Computed values

| Formula | Space group | System | Method | Directionally averaged tensile surface stress [N/m] |
|---|---|---|---|---|
| Rb$_2$S$_5$ (rubidium pentasulfide) | No. 19 | (010) slab, outermost layer half a plane of Rb$_2$S$_2$, subsurface S, S, S, RbS, RbS, S, S, S and Rb$_2$S$_2$ | r2SCAN+rVV10 | 0.1 |